DFT results

formula  case  functional  remark  reaction energy (electronic) [eV]  ΔG at 200 °C with each gas at 1 bar [eV]  ΔG at 300 °C with each gas at 1 bar [eV]  ΔG at 400 °C with each gas at 1 bar [eV]
reaction IrCp(CO)2(g) → Ir(s) + 5/2 C2H2(g) + 2 CO(g)  -  r²SCAN+rVV10//rev-vdW-DF2  this method missed its lab check, putting depositions too far uphill  6.79  3.85  3.30  2.75
the reaction MoCp2Cl2(g) + 5/3 O2(g) → Mo(s) + 4/3 CpH(g) + 10/3 CO(g) + 2 HCl(g)  -  rev-vdW-DF2  this method missed its lab check, putting depositions too far uphill  -1.71  -5.22  -5.86  -6.50
gas-to-solid reaction forming one MoSi$_2$(s) from Mo(PF$_3$)$_6$(g) and 4 SiH$_2$I$_2$(g), with 2 SiI$_4$(g), 6 PF$_3$(g) and 4 H$_2$(g) as by-products  -  optB88-vdW//rev-vdW-DF2  this method missed its lab check, putting depositions too far uphill  1.77  -3.35  -4.30  -5.24
reaction Ti(CH3)2Cp2(g) + 2/3 Si3H8(g) → TiSi2(s) + 2 CpH(g) + 1/2 C2H4(g) + 5/3 H2(g) + CH4(g)  -  RPBE//rev-vdW-DF2  this method missed its lab check, putting depositions too far uphill  -0.81  -2.92  -3.35  -3.77
reaction 19/2 HfSi(s) + HfCpCl3(g) → 19/4 HfSi2(s) + 5 HfC(s) + 3/4 HfCl4(g) + 5/2 H2(g)  -  r²SCAN+rVV10//rev-vdW-DF2  this method missed its lab check, putting depositions too far uphill  -2.23  -4.13  -4.37  -4.62
reaction Ni(iPr-dad)2(g) + 4 H2(g) → Ni(s) + 2 CH3CHCH2(g) + 4 HCN(g) + 6 CH4(g)  iPr-dad: 1,4-diisopropyl-1,4-diazabutadiene  r²SCAN+rVV10//rev-vdW-DF2  this method missed its lab check, putting depositions too far uphill  2.80  -3.37  -4.62  -5.83
the reaction WH2Cp2(g) + 10 O2(g) → W(s) + 10 CO2(g) + 6 H2(g)  -  RPBE//rev-vdW-DF2  this method missed its lab check, putting depositions too far uphill  -40.53  -43.79  -44.34  -44.91
reaction 1/2 [Cu(Me-amd)]2(g) + Zn(C2H5)2(g) → Cu(s) + Zn(Me-amd)(C2H5)(g) + 1/2 C2H4(g) + 1/2 C2H6(g)  Me-amd: N,N'-dimethylacetamidinate  RPBE//rev-vdW-DF2  this method missed its lab check, putting depositions too far uphill  -0.72  -1.20  -1.30  -1.39